Calculations on Y4MgSe7 [Cm] with HSE06 yield a calculated band gap of 1.37 eV.
With r2SCAN, we obtain for tetragonal YTiGe [P4/nmm, #129] a permittivity at 633 nm (ε1) of 9.9 and a permittivity at 633 nm (ε2) of 19.
Calculations on MnInCrSe3 [Cmcm] with r2SCAN yield a site moments (Mn) of 3.99 μB, a site moments (In) of 0.03 μB and a site moments (Cr) of -3.07 μB.
Calculations on monoclinic Nb₆Mo [C2/m, #12] with r2SCAN yield a unscreened plasma energy of free electrons of 7.09 eV, a least unscreened plasma energy over polarisations of 6.43 eV, a lowest plasmon of 10.81 eV, a plasmonic quality −ε1/ε2 at 633 nm of 0.15, a sunlight absorbed by an opaque piece of 31 % and a daylight through a 10 nm film of 19 %.